DFT results

Formula, Space group, System, Functional, Remark, Result, expt.
anatase-type ZrO2, "I41/amd, tetragonal", -, DFT (PBEsol), -, Hill-averaged shear modulus G_H 36.84 GPa; E_Hill 103.6 GPa; second-order elastic constant C11 332.6 GPa; second-order elastic constant C12 108.2 GPa; second-order elastic constant C13 143.3 GPa; second-order elastic constant C33 219.2 GPa, "ZrO2 (monoclinic, P21/c): shear modulus = 97 GPa (polycrystal, extrapolated to zero porosity); ZrO2 (phase not stated): Young's modulus = 205 GPa (298 K, typical structural ceramic)"
ordered K0.5Na0.5CuTe, "P-3m1, trigonal", -, PET-OMAD-S (machine-learned potential), -, Hill-averaged shear modulus G_H 19.79 GPa; E_Hill 49.24 GPa; second-order elastic constant C11 101.6 GPa; second-order elastic constant C12 39.08 GPa; second-order elastic constant C13 11.63 GPa; second-order elastic constant C33 28.13 GPa, -
LiLa2AuO2TeS, Pmm2, 1 + 1 superlattice, MACE-MPA-0+D3(BJ) (machine-learned potential), -, Hill-averaged shear modulus G_H 31.66 GPa; E_Hill 82.04 GPa; maximum zone-centre vibrational frequency of the computational cell 443.1 1/cm; ν_VRH 0.296; polycrystalline P-wave velocity 3.865 km s⁻¹; aggregate shear-wave velocity V_S 2.081 km s⁻¹, -
MgRuZn, Amm2, -, PET-OMat-S (machine-learned potential), -, Hill-averaged shear modulus G_H 44.45 GPa; E_Hill 119.3 GPa; maximum zone-centre vibrational frequency of the computational cell 308.2 1/cm; ν_VRH 0.342; polycrystalline P-wave velocity 5.146 km s⁻¹; aggregate shear-wave velocity V_S 2.521 km s⁻¹, -
TaRuCoPt, "Pmmm, orthorhombic", -, MACE-MPA-0 (machine-learned potential), -, Hill-averaged shear modulus G_H 141.1 GPa; E_Hill 362.4 GPa; maximum zone-centre vibrational frequency of the computational cell 197.3 1/cm; ν_VRH 0.285; polycrystalline P-wave velocity 5.496 km s⁻¹; aggregate shear-wave velocity V_S 3.016 km s⁻¹, -
ordered RbSr0.5Ca0.5As, "P-4m2, tetragonal", -, PET-OMat-S (machine-learned potential), -, Hill-averaged shear modulus G_H 9.10 GPa; E_Hill 23.52 GPa; second-order elastic constant C11 36.88 GPa; second-order elastic constant C12 5.95 GPa; second-order elastic constant C13 13.16 GPa; second-order elastic constant C33 31.87 GPa, -
Zn4S2TeSe, I-4, 1 + 1 superlattice, Stillinger-Weber (force field), -, Hill-averaged shear modulus G_H 34.96 GPa; E_Hill 91.80 GPa; maximum zone-centre vibrational frequency of the computational cell 436.5 1/cm; ν_VRH 0.313; polycrystalline P-wave velocity 5.149 km s⁻¹; aggregate shear-wave velocity V_S 2.687 km s⁻¹, -
BaPt2Ag2Au, "Cccm, orthorhombic", -, PET-OMAD-S (machine-learned potential), -, Hill-averaged shear modulus G_H 40.97 GPa; E_Hill 108.6 GPa; maximum zone-centre vibrational frequency of the computational cell 213.3 1/cm; ν_VRH 0.325; polycrystalline P-wave velocity 3.515 km s⁻¹; aggregate shear-wave velocity V_S 1.789 km s⁻¹, -
AuZn3, "I4/mmm, tetragonal", -, PET-OMat-S (machine-learned potential), -, Hill-averaged shear modulus G_H 18.32 GPa; E_Hill 51.56 GPa; second-order elastic constant C11 114.1 GPa; second-order elastic constant C12 84.27 GPa; second-order elastic constant C13 80.20 GPa; second-order elastic constant C33 119.3 GPa, -
Sr2H2O2ClBr, "P3m1, trigonal", -, MACE-MPA-0 (machine-learned potential), -, Hill-averaged shear modulus G_H 14.72 GPa; E_Hill 38.57 GPa; second-order elastic constant C11 62.10 GPa; second-order elastic constant C12 25.31 GPa; second-order elastic constant C13 19.84 GPa; second-order elastic constant C33 52.60 GPa, -
ordered CuAl0.5Ga0.5O2, "P-3m1, trigonal", 1 + 1 superlattice, MACE-MPA-0 (machine-learned potential), -, Hill-averaged shear modulus G_H 64.24 GPa; E_Hill 168.8 GPa; maximum zone-centre vibrational frequency of the computational cell 723.6 1/cm; ν_VRH 0.314; polycrystalline P-wave velocity 6.562 km s⁻¹; aggregate shear-wave velocity V_S 3.418 km s⁻¹, -
Ti2W2Co2CuAg, "Pm, monoclinic", 1 + 1 superlattice, EAM (force field), doubtful: it relaxed to a cell whose proportions differ from the given one's by over 8%, Hill-averaged shear modulus G_H 50.69 GPa; E_Hill 137.1 GPa; maximum zone-centre vibrational frequency of the computational cell 308.5 1/cm; ν_VRH 0.352; polycrystalline P-wave velocity 4.636 km s⁻¹; aggregate shear-wave velocity V_S 2.216 km s⁻¹, -
Y6AsPTe4, "P2/m, monoclinic", 1 + 1 superlattice, MACE-MPA-0 (machine-learned potential), -, Hill-averaged shear modulus G_H 34.90 GPa; E_Hill 88.73 GPa; ν_VRH 0.271; polycrystalline P-wave velocity 4.370 km s⁻¹; aggregate shear-wave velocity V_S 2.449 km s⁻¹; elastic-constant Debye temperature T_D 269.4 K, -
MgGeSbAs, I212121, 1 + 1 superlattice, PET-MAD-S 1.6 (machine-learned potential), -, Hill-averaged shear modulus G_H 22.99 GPa; E_Hill 59.52 GPa; maximum zone-centre vibrational frequency of the computational cell 280.2 1/cm; ν_VRH 0.295; polycrystalline P-wave velocity 4.251 km s⁻¹; aggregate shear-wave velocity V_S 2.293 km s⁻¹, -
TiCo2CuGa2, "Amm2, orthorhombic", -, PET-OMat-S (machine-learned potential), -, Hill-averaged shear modulus G_H 35.38 GPa; E_Hill 97.68 GPa; maximum zone-centre vibrational frequency of the computational cell 261.5 1/cm; ν_VRH 0.380; polycrystalline P-wave velocity 4.819 km s⁻¹; aggregate shear-wave velocity V_S 2.117 km s⁻¹, -
ordered Sn0.5Ge0.5O2, "Cmmm, orthorhombic", 1 + 1 superlattice, PET-OMat-S (machine-learned potential), -, Hill-averaged shear modulus G_H 93.02 GPa; E_Hill 239.1 GPa; ν_VRH 0.285; polycrystalline P-wave velocity 6.993 km s⁻¹; aggregate shear-wave velocity V_S 3.834 km s⁻¹; elastic-constant Debye temperature T_D 569.4 K, -
ordered Cs1.5Rb0.5KAs, "P3m1, trigonal", -, PET-OMAD-S (machine-learned potential), -, Hill-averaged shear modulus G_H 6.85 GPa; E_Hill 17.21 GPa; second-order elastic constant C11 22.21 GPa; second-order elastic constant C12 8.22 GPa; second-order elastic constant C13 5.67 GPa; second-order elastic constant C33 22.53 GPa, -
YbNi2As2, "I4/mmm, tetragonal", -, PET-OMat-S (machine-learned potential), -, Hill-averaged shear modulus G_H 37.15 GPa; E_Hill 100.8 GPa; second-order elastic constant C11 178.7 GPa; second-order elastic constant C12 66.88 GPa; second-order elastic constant C13 99.58 GPa; second-order elastic constant C33 171.0 GPa, -
ordered MnCo2Si0.5Ge0.5, "P4/nmm, tetragonal", 2 + 2 superlattice, DFT (PBEsol), -, Hill-averaged shear modulus G_H 112.1 GPa; E_Hill 290.3 GPa; ν_VRH 0.294; polycrystalline P-wave velocity 6.766 km s⁻¹; aggregate shear-wave velocity V_S 3.652 km s⁻¹; elastic-constant Debye temperature T_D 545.4 K, -
MgAl2Se4, I-4, -, PET-OMAD-S (machine-learned potential), -, Hill-averaged shear modulus G_H 18.58 GPa; E_Hill 47.31 GPa; second-order elastic constant C11 50.53 GPa; second-order elastic constant C12 20.98 GPa; second-order elastic constant C13 30.28 GPa; second-order elastic constant C33 50.45 GPa, -
Rb2Zn2AsP, P-6m2, 1 + 1 superlattice, PET-MAD-S 1.6+D3(BJ) (machine-learned potential), -, Hill-averaged shear modulus G_H 28.17 GPa; E_Hill 68.11 GPa; maximum zone-centre vibrational frequency of the computational cell 290.4 1/cm; ν_VRH 0.209; polycrystalline P-wave velocity 4.237 km s⁻¹; aggregate shear-wave velocity V_S 2.570 km s⁻¹, -
TiNbCo2Cu2, "P-3m1, trigonal", -, MACE-MPA-0 (machine-learned potential), -, Hill-averaged shear modulus G_H 33.85 GPa; E_Hill 94.90 GPa; second-order elastic constant C11 266.5 GPa; second-order elastic constant C12 139.4 GPa; second-order elastic constant C13 87.84 GPa; second-order elastic constant C33 285.5 GPa, -
Sc6In2CN, "P4/mmm, tetragonal", 1 + 1 superlattice, MACE-MPA-0 (machine-learned potential), -, Hill-averaged shear modulus G_H 79.53 GPa; E_Hill 187.3 GPa; ν_VRH 0.178; polycrystalline P-wave velocity 6.534 km s⁻¹; aggregate shear-wave velocity V_S 4.090 km s⁻¹; elastic-constant Debye temperature T_D 508.4 K, -
AgCu6In, "P-6m2, hexagonal", -, PET-MAD-S 1.6 (machine-learned potential), -, Hill-averaged shear modulus G_H 30.97 GPa; E_Hill 85.35 GPa; second-order elastic constant C11 147.5 GPa; second-order elastic constant C12 113.6 GPa; second-order elastic constant C13 80.72 GPa; second-order elastic constant C33 206.1 GPa, -
YScN2, "P4/nmm, tetragonal", 2 + 2 superlattice, PET-OMat-S (machine-learned potential), -, Hill-averaged shear modulus G_H 127.7 GPa; E_Hill 305.3 GPa; ν_VRH 0.195; polycrystalline P-wave velocity 8.150 km s⁻¹; aggregate shear-wave velocity V_S 5.015 km s⁻¹; elastic-constant Debye temperature T_D 696.5 K, -
ordered TaMo1.5W1.5, "Pmmn, orthorhombic", 2 + 2 superlattice, PET-OMAD-S (machine-learned potential), -, Hill-averaged shear modulus G_H 94.74 GPa; E_Hill 252.8 GPa; ν_VRH 0.334; polycrystalline P-wave velocity 4.938 km s⁻¹; aggregate shear-wave velocity V_S 2.464 km s⁻¹; elastic-constant Debye temperature T_D 326.8 K, -
PtCo3, Pm-3m, -, EAM (force field), -, Hill-averaged shear modulus G_H 54.65 GPa; E_Hill 149.8 GPa; second-order elastic constant C11 229.1 GPa; second-order elastic constant C12 175.4 GPa; second-order elastic constant C44 87.62 GPa; maximum zone-centre vibrational frequency of the computational cell 278.3 1/cm, -
Sc4Mn2Fe2Si3Ge, Pm, 2 + 2 superlattice, PET-OMat-S (machine-learned potential), -, Hill-averaged shear modulus G_H 55.02 GPa; E_Hill 141.3 GPa; maximum zone-centre vibrational frequency of the computational cell 374.6 1/cm; ν_VRH 0.284; polycrystalline P-wave velocity 6.079 km s⁻¹; aggregate shear-wave velocity V_S 3.337 km s⁻¹, -
CoNi3Al2, "Cm, monoclinic", -, EAM (force field), doubtful: it relaxed to a cell whose proportions differ from the given one's by over 8%, Hill-averaged shear modulus G_H 35.10 GPa; E_Hill 92.31 GPa; ν_VRH 0.315; polycrystalline P-wave velocity 4.522 km s⁻¹; aggregate shear-wave velocity V_S 2.350 km s⁻¹; elastic-constant Debye temperature T_D 336.6 K, -
Cu4InSb, "F-43m, cubic", -, MACE-MPA-0 (machine-learned potential), -, Hill-averaged shear modulus G_H 28.00 GPa; E_Hill 75.60 GPa; second-order elastic constant C11 107.1 GPa; second-order elastic constant C12 72.39 GPa; second-order elastic constant C44 38.57 GPa; ν_VRH 0.350, -
δ-AuSn, "P63/mmc, hexagonal", -, PET-OMAD-S (machine-learned potential), -, Hill-averaged shear modulus G_H 25.73 GPa; E_Hill 70.10 GPa; second-order elastic constant C11 110.7 GPa; second-order elastic constant C12 69.95 GPa; second-order elastic constant C13 63.19 GPa; second-order elastic constant C33 152.7 GPa, "Young's modulus = 71 GPa (δ, polycrystal, resonance)"
ordered Ga2Se1.5S0.5Te, "Cm, monoclinic", -, SevenNet-l3i5 (machine-learned potential), -, Hill-averaged shear modulus G_H 11.25 GPa; E_Hill 29.08 GPa; maximum zone-centre vibrational frequency of the computational cell 321.3 1/cm; ν_VRH 0.292; polycrystalline P-wave velocity 2.914 km s⁻¹; aggregate shear-wave velocity V_S 1.579 km s⁻¹, -